compound  system  functional  l = 1 component of the spin population in the atom's PAW sphere [electrons]
m-HfO2  (S_O–Ti_Hf) defect complex, charge -1, spin 1/2, on the O site with 3 Hf at a mean 2.08 Å, about C1 symmetry, nucleus: O with 1 Ti at 1.91 Å and 2 Hf at 2.03 to 2.12 Å, 1.91 Å from the atom with the most spin  hybrid DFT (HSE06)  -0.010